First-principles data

- Pb<sub>2</sub>SSe (space group Fmmm, No. 69): LDA+SOC (remark: doubtful: it includes the strain energy of another functional's geometry) ΔH<sub>f</sub> -0.50 eV atom⁻¹
- Ba3Ag5 (space group Cmcm), (010) surface, 11.6 Å film: r2SCAN (remark: doubtful: it includes the strain energy of another functional's geometry) E<sub>surf</sub> 0.43 J m⁻²
- Au<sub>7</sub>Ag<sub>5</sub> (space group C2/m, No. 12), V<sub>Ag</sub> (q = 0) (next to 4 Ag and 8 Au), 36-atom cell, Au-rich: rev-vdW-DF2 (remark: doubtful: it includes the strain energy of another functional's geometry) E<sub>f</sub> 0.79 eV
- magnesium ferrite (space group P2/m, No. 10): r2SCAN (remark: doubtful: a label or description may not fit the structure that was computed) computed largest energy gap near the Fermi level 2.139 eV, computed energy gap between occupied and unoccupied states 2.139 eV
- MnPt<sub>4</sub>Co<sub>2</sub>Ni<sub>2</sub> (space group Immm, No. 71): SevenNet-0 (machine-learned potential) ΔH<sub>f</sub> -0.11 eV atom⁻¹
- Li<sub>4</sub>HF<sub>3</sub> (space group Pm-3m, No. 221): HSE06 computed largest energy gap near the Fermi level 8.648 eV, computed energy gap between occupied and unoccupied states 8.648 eV
- Ta12MoW5 (space group Cm), middle pair: OFR2 (remark: doubtful: it includes the strain energy of another functional's geometry) energy of the pair relative to the two isolated defects -0.004 eV
- Ca<sub>5</sub>Bi<sub>3</sub>O<sub>12</sub> (space group P-62m, No. 189), V<sub>Ca</sub> (q = 0) (7-fold site), 40-atom cell, from the pure elements: HSE06 (remark: doubtful: it includes the strain energy of another functional's geometry) E<sub>f</sub> 5.50 eV
- Heusler UNi<sub>2</sub>Sn: LDA mean density of states in a window of roughly ±0.2 eV centred on E<sub>F</sub> 1.360 states/eV per atom, average electron speed at the Fermi level 1.729 10⁵ m/s
- AgCu<sub>2</sub>BiSe<sub>4</sub> (space group Fmm2, No. 42): PET-OMat-S (machine-learned potential) volume 25.6 A^3/atom
- La<sub>2</sub>Pt<sub>6</sub>Pd<sub>2</sub>P (space group Cm, No. 8): r2SCAN unit-cell parameter a 5.410 Å, lattice parameter b 17.63 Å, c-axis length 4.297 Å
- Ta<sub>2</sub>MoMn (space group P4/mmm, No. 123), Zr<sub>Ta</sub>, 1 in 16: HSE06 energy of substitution 0.75 eV